Computed values

| Crystal | Symmetry | Case | Method | Remark | Result |
|---|---|---|---|---|---|
| tetragonal SrTiO3 | I4/mcm | Mo substituting for Ti, 1 in 8 | PBEsol+SOC | doubtful | net spin moment of the cell 0.438 μB; largest spin moment on one atom 0.286 μB; largest orbital moment on one atom, in size 0.118 μB |
| MgLaNi4 | F-43m | neutral Mg-on-Ni antisite defect (MgNi), supercell size: 24 atoms, reference: pure elements | PBEsol | - | formation energy 0.64 eV |
| Hf2Sn3S10 | P-3m1 | neutral vacant Hf site (VHf), supercell size: 45 atoms, reference: pure elements | TM | doubtful: it includes the strain energy of another functional's geometry | formation energy 7.10 eV |
| orthorhombic barium metasilicate(001) | - | thickness t = 6.2 Å | HSE06 | - | surface energy 0.43 J/m2 |
| La3RhAu(110) | Cmcm | thickness t = 11.7 Å | r2SCAN+SOC | - | work function 2.83 eV |
| half-Heusler TiIrAs | F-43m | - | r2SCAN | - | bulk modulus 186 GPa |
| Ni3Fe(0001) | P6_3/mmc | thickness t = 6.0 Å | r2SCAN | - | net magnetic moment 1.33 μB/atom |
| ZrCoBC(100) | P4/nmm | thickness t = 10.1 Å | r2SCAN | - | surface energy 3.05 J/m2 |
| ordered TlCl0.6Br0.4(010) | C2/m | thickness t = 4.4 Å | HSE06 | - | computed band gap 4.33 eV |
| WTi2VC4 | R-3m | Fe substituting for W, 1 in 4 | r2SCAN+rVV10 | - | substitution energy 1.69 eV |
| SrCo2O3 | Cmmm | - | HSE06 | - | largest spin moment on one atom 0.934 μB |
| SC16 gallium monoarsenide | - | Cu incorporated on the Ga sublattice (CuGa), 1 in every 32 substituted | r2SCAN | - | lattice constant a 6.944 Å; mean distance from the doped site to its 4 nearest neighbours 2.410 Å; change in volume per atom -0.769 % |
| AlAsS4 | I-4 | - | HSE06 | - | lattice constant a 5.763 Å; lattice constant c 8.916 Å; density 2.581 g/cm³; mean distance to the nearest neighbour 2.191 Å; mean distance from Al to its 4 nearest neighbours 2.267 Å |
| Fe4Al3B2 | P4/mmm | Pt incorporated on the Fe sublattice (PtFe) (14-fold site), 1 in every 16 substituted | SevenNet-0 (machine-learned potential) | - | substitution energy -0.02 eV |
| TiTa3Mn8 | P3m1 | - | r2SCAN | doubtful | density of states within about 0.4 eV of the Fermi level 0.851 states/eV per atom; spin polarisation near the Fermi level 18.27 %; largest spin moment on one atom 2.305 μB |
| TiSi3TaC5 | P3m1 | - | SOGGA11 | - | density of states within about 0.4 eV of the Fermi level 0.200 states/eV per atom |
| InGa7N7As | Pm | neutral N vacancy (site 3 of 7), 32-atom cell | PBEsol | - | density of states within about 0.4 eV of the Fermi level 0.113 states/eV per atom |
| Fe7Ga | I4/mmm | neutral vacant Fe site (VFe) (site 3 of 3), 32-site supercell | r2SCAN+rVV10 | - | density of states within about 0.4 eV of the Fermi level 0.592 states/eV per atom; spin polarisation near the Fermi level -44.67 %; net spin moment of the cell 69.57 μB; largest spin moment on one atom 2.840 μB |
| Zn2SnO4 | Cmmm | S substituting for O (3-fold site), 1 in 16 | HSE06 | - | computed widest gap near the Fermi level 1.830 eV; computed gap between filled and empty levels 1.830 eV |
| RhCu4Zn5(101) | P4/mmm | thickness t = 11.6 Å | PBEsol | - | surface energy 1.79 J/m2 |
| AuNbS3 | Cmcm | neutral H at an interstitial site (H_i), supercell size: 30 atoms, reference: pure elements | r2SCAN | - | formation energy 0.75 eV |
| CrNbCN | R3m | - | PET-OMat-S (machine-learned potential) | - | elastic constant C44 29.52 GPa; Poisson's ratio (Hill average) 0.373; longitudinal speed of sound in a polycrystal 7.078 km/s; transverse speed of sound in a polycrystal 3.188 km/s; elastic Debye temperature 494.5 K |
| V2Fe3Al | P4/mmm | (110) surface, 8.0 Å film | PBEsol | - | net magnetic moment 0.00 μB/atom |
| Ag2In2Sn(101) | P4/mbm | thickness t = 9.1 Å | HSE06 | doubtful | density of states within about 0.2 eV of the Fermi level 0.321 states/eV per atom |
| W3MoCu2Al10 | P4/mmm | neutral C at an interstitial site (C_i), supercell size: 32 atoms, reference: pure elements | PBEsol | - | formation energy 0.93 eV |
| Cr2RhN | P-6m2 | neutral vacant N site (VN), supercell size: 36 atoms, reference: pure elements | SOGGA | doubtful: it includes the strain energy of another functional's geometry | formation energy 3.23 eV |
| PtAgF6 | R-3 | - | r2SCAN | - | lattice constant a 5.091 Å; lattice constant c 14.64 Å |
| Ag2HgSiSe4(100) | I-42m | thickness t = 14.6 Å | PBEsol | - | electron affinity 5.23 eV |
| HfPt3Se6Te2 | P3m1 | neutral Pt-on-Te antisite (site 1 of 2), 36-atom cell, from the pure elements | r2SCAN | doubtful: it includes the strain energy of another functional's geometry | formation energy 1.35 eV |
| Lu4SnGeTe2 | I-4 | - | HISS+SOC | doubtful: it includes the strain energy of another functional's geometry | energy of mixing from Lu2GeTe and Lu2SnTe in the I-42d structure 0.631 meV/atom |
| TaPt5(100) | Cmmm | thickness t = 9.8 Å | HSE12 | - | computed band gap 0.00 eV |
| Ba4TeSe3S4 | Cm | - | SCAN+rVV10 | - | computed band gap 1.05 eV |